Computed values

With r2SCAN+rVV10, we obtain for a surface Ru atom (bonded to 6 Al and 4 Ru, and to S of the adsorbate; 0.1 Å above the adsorbate-free surface's top heavy atom; one of 2 alike) beside intact adsorbed EtSH on RuAl(110) (clean surface) (adsorbed at an areal density of 1.00/nm²) (remark: at best metastable, as a reacted form is lower) a shortest Ru-Al bond distance of 2.58 Å, a length of the longest ruthenium–aluminum bond of 2.70 Å, a shortest Ru–Ru bond length of 2.93 Å, a longest Ru–Ru bond length of 3.08 Å and a length of the Ru-S bond to the adsorbed species of 2.29 Å.